Calculated properties

With LDA, we obtain for polar orthorhombic (Pca21) HfO2 with La on 6.25% of the cation sites and compensating vacancies on 1.56% of the O sites ((111) film at -2% biaxial strain, one quasi-random Hf30La2O63 cell, single domain, axis 1 the long one and 3 along the polarization as counted from fluorite) (remark: not checked against measurements) a d33,f along the film normal of -4.19 pm/V.

With PBEsol, we obtain for polar o-Hf0.5Zr0.5O2 with 6.25% of the cations replaced by Sn ((111) film with ε_xx = ε_yy = 0% in the film plane, one quasirandom Hf15Zr15Sn2O64 supercell, monodomain, index 1 for the long axis, index 3 for the polarization direction relative to fluorite) (remark: not checked against measurements) a d33,f along the film normal of -2.39 pm/V.

With LDA, we obtain for wurtzite Al0.67Sc0.33N doped with 16.7% La on the cation sites ((0001)-oriented film at +1% biaxial strain, single Al24Sc16La8N48 special quasirandom structure, monodomain) (remark: the same calculation in r2SCAN+rVV10 missed its lab check) a d33,f along the film normal of 14.61 pm/V.

Calculations on strontium-doped Hf0.5Zr0.5O2 in the polar Pca2_1 phase, Sr on 3.12% of cation sites with compensating V_O on 1.56% of O sites ((111) film with ε_xx = ε_yy = +1% in the film plane, one quasirandom Zr16Hf15SrO63 supercell, monodomain, index 1 for the long axis, index 3 for the polarization direction relative to fluorite) with PBEsol (remark: not checked against measurements) yield a d33,f along the film normal of -1.83 pm/V.

Calculations on beryllium-doped ZrO2 in the polar Pca2_1 phase, Be on 3.12% of cation sites with compensating V_O on 1.56% of O sites ((001) film with ε_xx = ε_yy = +2% in the film plane, one quasirandom Zr31BeO63 supercell, monodomain, index 1 for the long axis, index 3 for the polarization direction relative to fluorite) with PBEsol (remark: not checked against measurements) yield a d33,f along the film normal of -9.10 pm/V.

With r2SCAN, we obtain for Al–Si co-doped polar o-phase ZrO2 (Pca2_1) with Al on 12.5% and Si on 6.25% of cation sites, compensated by vacancies on 3.12% of O sites (stress-free, one Zr26Al4Si2O62 SQS, monodomain, 1 = long axis, 3 = polarization direction with fluorite as the nonpolar reference) (remark: not checked against measurements; the polar phase is strongly distorted) a d33,f with in-plane substrate clamping, along c of -4.01 pm/V.

Calculations on polar orthorhombic (Pca21) Hf0.5Zr0.5O2 with Ce on 6.25% of the cation sites ((111) film at 0% biaxial strain, one quasi-random Hf15Zr15Ce2O64 cell, single domain, axis 1 the long one and 3 along the polarization as counted from fluorite) with PBEsol (remark: not checked against measurements) yield a d33,f along the film normal of -2.49 pm/V.

Calculations on ferroelectric orthorhombic (Pca2_1) HfO2 with 3.12% uncompensated oxygen vacancies (per O site) ((001) film, biaxial misfit strain -2%, Hf32O62 computational cell, one domain, axis 1 longest, P defined relative to fluorite and pointing along axis 3) with PBEsol (remark: not checked against measurements) yield a d33,f along the film normal of -2.68 pm/V.

Calculations on wurtzite AlN ((0001) film at +1% biaxial strain, single domain) with PBEsol (remark: not checked against measurements) yield a d33,f along the film normal of 5.50 pm/V.

With r2SCAN, we obtain for wurtzite-structure AlN with 6.25% anion-site occupancy by oxygen and 2.08% charge-compensating metal-site vacancies ((0001) film at -1% biaxial strain, Al47N45O3 cell, single domain) (remark: the same calculation in r2SCAN+rVV10 missed its lab check) a d33,f along the film normal of 3.21 pm/V.

Calculations on wurtzite GaN doped with 8.33% Lu on the cation sites ((0001)-oriented film at +1% biaxial strain, single Ga44Lu4N48 special quasirandom structure, monodomain) with LDA (remark: the same calculation in r2SCAN+rVV10 missed its lab check) yield a d33,f along the film normal of 3.80 pm/V.

Calculations on La,Ta-codoped polar orthorhombic Hf0.5Zr0.5O2 (Pca2₁) with 6.25% La and 6.25% Ta on the cation sites ((001) film with ε_xx = ε_yy = 0% in the film plane, one quasirandom Hf14Zr14La2Ta2O64 supercell, monodomain, index 1 for the long axis, index 3 for the polarization direction relative to fluorite) with LDA (remark: not checked against measurements) yield a d33,f along the film normal of -4.91 pm/V.

Calculations on lanthanum-doped ZrO2 in the polar Pca2_1 phase, La on 12.5% of cation sites with compensating V_O on 3.12% of O sites ((001) film with ε_xx = ε_yy = +2% in the film plane, one quasirandom Zr28La4O62 supercell, monodomain, index 1 for the long axis, index 3 for the polarization direction relative to fluorite) with LDA (remark: not checked against measurements; the polar phase is strongly distorted) yield a d33,f along the film normal of -1.93 pm/V.

With LDA, we obtain for wurtzite ZnO doped with 50% Mg on the cation sites ((0001)-oriented film at +2% biaxial strain, single Zn24Mg24O48 special quasirandom structure, monodomain) (remark: the same calculation in r2SCAN+rVV10 missed its lab check) a d33,f along the film normal of 16.31 pm/V.

With r2SCAN, we obtain for polar orthorhombic (Pca21) Hf0.5Zr0.5O2 with Y on 6.25% of the cation sites and compensating vacancies on 1.56% of the O sites ((001) film at -2% biaxial strain, one quasi-random Hf15Zr15Y2O63 cell, single domain, axis 1 the long one and 3 along the polarization as counted from fluorite) (remark: not checked against measurements) a d33,f along the film normal of -1.68 pm/V.

Calculations on wurtzite AlN alloyed with Mg and Hf at 16.7% and 16.7% of the cation sites, respectively ((0001)-oriented film at +1% biaxial strain, single Al32Mg8Hf8N48 special quasirandom structure, monodomain) with PBEsol (remark: the same calculation in r2SCAN+rVV10 missed its lab check) yield a d33,f along the film normal of 15.58 pm/V.

Calculations on polar o-HfO2 with 6.25% of the cations replaced by Ce ((111) film with ε_xx = ε_yy = +2% in the film plane, one quasirandom Hf30Ce2O64 supercell, monodomain, index 1 for the long axis, index 3 for the polarization direction relative to fluorite) with r2SCAN (remark: not checked against measurements) yield a d33,f along the film normal of -1.86 pm/V.

With r2SCAN, we obtain for wurtzite AlN doped with 33.3% In on the cation sites ((0001)-oriented film at -2% biaxial strain, single Al32In16N48 special quasirandom structure, monodomain) (remark: the same calculation in r2SCAN+rVV10 missed its lab check) a d33,f along the film normal of 2.53 pm/V.

With LDA, we obtain for wurtzite GaN doped with 16.7% Gd on the cation sites ((0001)-oriented film at -1% biaxial strain, single Ga40Gd8N48 special quasirandom structure, monodomain) (remark: the same calculation in r2SCAN+rVV10 missed its lab check) a d33,f along the film normal of 3.39 pm/V.

With r2SCAN+rVV10, we obtain for wurtzite Al0.75Sc0.25N doped with 8.33% Y on the cation sites ((0001)-oriented film at 0% biaxial strain, single Al32Sc12Y4N48 special quasirandom structure, monodomain) (remark: this method missed its lab check) a d33,f along the film normal of 10.60 pm/V.

Calculations on wurtzite GaN alloyed with Sr and Hf at 25% and 25% of the cation sites, respectively (zero pressure, one Ga24Sr12Hf12N48 SQS, single-domain state) with r2SCAN (remark: the same calculation in r2SCAN+rVV10 missed its lab check) yield a d33,f with in-plane substrate clamping, along c of 9.39 pm/V.

With LDA, we obtain for wurtzite AlN alloyed with Zn and Hf at 8.33% and 8.33% of the cation sites, respectively ((0001)-oriented film at -2% biaxial strain, single Al40Zn4Hf4N48 special quasirandom structure, monodomain) (remark: the same calculation in r2SCAN+rVV10 missed its lab check) a d33,f along the film normal of 4.25 pm/V.

Calculations on wurtzite GaN with Sc on 50% of the cation sites ((0001) film at +2% biaxial strain, one quasi-random Ga24Sc24N48 cell, single domain) with LDA (remark: the same calculation in r2SCAN+rVV10 missed its lab check) yield a d33,f along the film normal of 33.35 pm/V.

Calculations on scandium-doped Hf0.5Zr0.5O2 in the polar Pca2_1 phase, Sc on 6.25% of cation sites with compensating V_O on 1.56% of O sites ((001) film with ε_xx = ε_yy = +1% in the film plane, one quasirandom Hf15Zr15Sc2O63 supercell, monodomain, index 1 for the long axis, index 3 for the polarization direction relative to fluorite) with LDA (remark: not checked against measurements) yield a d33,f along the film normal of -4.57 pm/V.

Calculations on wurtzite GaN doped with 25% Sc on the cation sites ((0001)-oriented film at -1% biaxial strain, single Ga36Sc12N48 special quasirandom structure, monodomain) with LDA (remark: the same calculation in r2SCAN+rVV10 missed its lab check) yield a d33,f along the film normal of 4.39 pm/V.

With LDA, we obtain for wurtzite ZnO with Mg on 16.7% of the cation sites ((0001) film at -3% biaxial strain, one quasi-random Zn40Mg8O48 cell, single domain) (remark: the same calculation in r2SCAN+rVV10 missed its lab check) a d33,f along the film normal of 3.48 pm/V.

Calculations on wurtzite Al0.67Sc0.33N doped with 8.33% Ga on the cation sites ((0001)-oriented film at -3% biaxial strain, single Al28Sc16Ga4N48 special quasirandom structure, monodomain) with LDA (remark: the same calculation in r2SCAN+rVV10 missed its lab check) yield a d33,f along the film normal of 5.61 pm/V.

With r2SCAN, we obtain for polar orthorhombic (Pca21) Hf0.5Zr0.5O2 with Be on 3.12% of the cation sites and compensating vacancies on 1.56% of the O sites ((111) film at 0% biaxial strain, one quasi-random Zr16Hf15BeO63 cell, single domain, axis 1 the long one and 3 along the polarization as counted from fluorite) (remark: not checked against measurements) a d33,f along the film normal of -1.90 pm/V.

Calculations on wurtzite AlN with Ca on 16.7% of the cation sites and Si on 16.7% of the cation sites ((0001) film at +3% biaxial strain, one quasi-random Al32Ca8Si8N48 cell, single domain) with r2SCAN+rVV10 (remark: this method missed its lab check) yield a d33,f along the film normal of 6.79 pm/V.

With PBEsol, we obtain for calcium-doped ZrO2 in the polar Pca2_1 phase, Ca on 3.12% of cation sites with compensating V_O on 1.56% of O sites ((111) film with ε_xx = ε_yy = +3% in the film plane, one quasirandom Zr31CaO63 supercell, monodomain, index 1 for the long axis, index 3 for the polarization direction relative to fluorite) (remark: not checked against measurements) a d33,f along the film normal of 6.68 pm/V.

Calculations on magnesium-doped Hf0.5Zr0.5O2 in the polar Pca2_1 phase, Mg on 3.12% of cation sites with compensating V_O on 1.56% of O sites ((111) film with ε_xx = ε_yy = -3% in the film plane, one quasirandom Zr16Hf15MgO63 supercell, monodomain, index 1 for the long axis, index 3 for the polarization direction relative to fluorite) with LDA (remark: not checked against measurements) yield a d33,f along the film normal of -3.99 pm/V.

Calculations on wurtzite AlN alloyed with Ca and Ti at 8.33% and 8.33% of the cation sites, respectively ((0001)-oriented film at -3% biaxial strain, single Al40Ca4Ti4N48 special quasirandom structure, monodomain) with r2SCAN (remark: the same calculation in r2SCAN+rVV10 missed its lab check) yield a d33,f along the film normal of 2.70 pm/V.